{"compound": "monoclinic K2HgCoF6", "space_group": "#12", "method": "r2SCAN", "mean atomic volume [Å^3/atom]": 15.3}
{"compound": "trigonal Li2SiTeO6", "space_group": "#163", "method": "r2SCAN", "mean atomic volume [Å^3/atom]": 9.8}
{"compound": "CuCrHfSe4", "space_group": "Imma", "method": "r2SCAN", "mean atomic volume [Å^3/atom]": 21.7}
{"compound": "orthorhombic NbSiB", "space_group": "#63", "method": "r2SCAN+rVV10", "mass density [g/cm3]": 5.89, "energy above the lowest-energy combination of other phases [meV atom⁻¹]": 155, "E_coh per atom [eV atom⁻¹]": 6.48, "total DOS at the Fermi energy [per eV per atom]": 0.23}
{"compound": "cubic RbMo2F7", "space_group": "#225", "system": "transition: Néel", "method": "r2SCAN+U fit to orders", "Néel temperature in the mean-field approximation from a fit to the energies of magnetic configurations [K]": 352, "θCW (fit to energies of magnetic configurations) [K]": -360, "spin-wave bandwidth (total-energy mapping method) [meV]": 61, "spin-wave velocity vsw from exchange constants fitted to different magnetic orders [km s⁻¹]": 21.8}
{"compound": "Sr4TiRu3O12", "space_group": "P21/c", "method": "r2SCAN", "E_form [eV atom⁻¹]": -2.41}
{"compound": "D019 Co3Pt", "space_group": "#194", "method": "r2SCAN", "net magnetic moment μ [Bohr magnetons per atom]": 1.51}
{"compound": "cubic LaNiB", "space_group": "#198", "method": "PBE", "E_form [eV atom⁻¹]": -0.31}
{"compound": "tetragonal YBC4", "space_group": "#141", "method": "r2SCAN", "mass density [g/cm3]": 4.09, "energy above the lowest-energy combination of other phases [meV atom⁻¹]": 312, "E_coh per atom [eV atom⁻¹]": 6.81, "total DOS at the Fermi energy [per eV per atom]": 0.22}
{"compound": "rhombohedral V2AlB6", "space_group": "#166", "method": "PBE", "mass density [g/cm3]": 4.46, "energy above the lowest-energy combination of other phases [meV atom⁻¹]": 23, "E_coh per atom [eV atom⁻¹]": 6.23, "total DOS at the Fermi energy [per eV per atom]": 0.38}
{"compound": "cubic ordered Cs0.5Rb0.5F", "space_group": "#227", "method": "PBE", "mass density [g/cm3]": 4.08, "energy above the lowest-energy combination of other phases [meV atom⁻¹]": 6, "E_coh per atom [eV atom⁻¹]": 3.59}
{"compound": "trigonal NaCu2S2", "space_group": "#164", "method": "linear response in PBEsol", "total EPC strength": 0.27}